First-principles data

Task: estimate the DFT-PBE result for TiTa (space group Pm-3m).
Answer: energy of formation 0.11 eV per atom

Task: estimate the DFT-r2SCAN result for Y2Au2Sn (space group P4/mbm, no. 127).
Answer: energy of formation -0.92 eV per atom

Task: estimate the DFT-r2SCAN result for Cu(OH)F (space group Pna21, no. 33).
Answer: energy of formation -1.26 eV per atom

Task: estimate the r2SCAN+rVV10 result for SrCdSb2 (space group C2/m).
Answer: energy of formation -0.70 eV per atom

As measured, As2O5 (P212121) has a formation enthalpy of -217.9 kcal/mol (291 K).
Task: estimate the DFT-HSE06 result for As2O5 (space group I213, no. 199).
Answer: energy of formation -0.95 eV per atom

Task: estimate the DFT-r2SCAN result for Na6O(SO4)S (space group F-43m, no. 216).
Answer: energy of formation -1.60 eV per atom

Q: What does DFT-r2SCAN give for BaCa(CO3)2 (space group R3m, no. 160)?
A: The energy of formation is -2.38 eV per atom.

Task: estimate the r2SCAN+U result for MnVO4 (space group P2/c, no. 13).
Answer: energy of formation -2.16 eV per atom

Task: estimate the r2SCAN+rVV10 result for B5PSe2S2 (space group P3m1).
Answer: energy of formation -0.34 eV per atom

Task: estimate the DFT-r2SCAN result for YB2C (space group R-3m, no. 166).
Answer: energy of formation -0.57 eV per atom

Q: What does DFT-r2SCAN give for La4NiSb4 (space group Immm, no. 71)?
A: The energy of formation is -1.32 eV per atom.

Task: estimate the DFT-r2SCAN result for TlMnSe2 (space group P-3m1, no. 164).
Answer: energy of formation -0.66 eV per atom

Q: What does DFT-r2SCAN give for RhCu2 (space group P-3m1, no. 164)?
A: The energy of formation is 0.04 eV per atom.

As measured, CrCl2 (Pnnm) has a formation enthalpy of -1.36 eV/atom (standard enthalpy).
Task: estimate the r2SCAN+U result for CrCl2 (space group P21/c).
Answer: energy of formation -1.33 eV per atom

Q: What does DFT-r2SCAN give for K3NpF8 (space group I4/mmm, no. 139)?
A: The energy of formation is -3.41 eV per atom.

Task: estimate the DFT-r2SCAN result for CaEu2F6 (space group P-62m, no. 189).
Answer: energy of formation -4.12 eV per atom